First-principles data

| Formula | Symmetry | Case | Theory | Remark | Result |
|---|---|---|---|---|---|
| CuMgInTe3 | Cm | In on Mg's site | HSE06 | - | (+/0) defect level above the top of the valence band 1.40 eV; (+/0) defect level below the bottom of the conduction band 0.02 eV |
| AsSi3Te4Y8 (10-11) surface | R-3m | outermost layer 2 Y, subsurface SiAsTe2 | r2SCAN+rVV10 | - | WF 2.06 eV |
| Gd-Zn-Ga compound GdZnGa | P63/mmc | (10-10) surface, outermost layer ZnGa, subsurface 2 Gd | r²SCAN | - | direction-averaged surface stress (tensile positive) 1.8 N/m |
| dysprosium platinum germanide DyPt2Ge2 | P4/nmm | (001) surface, outermost layer Pt, subsurface 2 Ge | r²SCAN | - | WF 4.90 eV |
| wurtz-stannite Cu2HgS4Si | - | P at the Si position (P_Si), under the most favorable growth conditions for the defect | r2SCAN with HSE06 band edges | further charges may be stable | formation energy at the VBM for charge state +1 -0.30 eV; formation energy at the VBM for charge state 0 1.32 eV; formation energy at the VBM for charge state -1 2.98 eV |
| copper zinc gallium selenide CuZnGaSe3 | Cm | Si at the Ga position (Si_Ga) | HSE06 | - | (+/0) defect level above the top of the valence band 1.18 eV; (+/0) defect level below the bottom of the conduction band 0.01 eV |
| ClCrO3Rb (100) surface | P21/c | outermost layer O, subsurface Rb | r²SCAN | - | occupied surface-state level above the bulk VBM 0.29 eV; direction-averaged surface stress (tensile positive) 0.0 N/m |
| cesium thulium zinc telluride CsTmZnTe3 | Cmcm | Te vacancy (V_Te), 8f lattice site located at 0, 0.38, 0.55 | r2SCAN+rVV10 with HSE06 band edges | further charges may be stable; 4f levels left out | (2+/0) defect level above the top of the valence band 0.63 eV; (2+/0) defect level below the bottom of the conduction band 1.46 eV |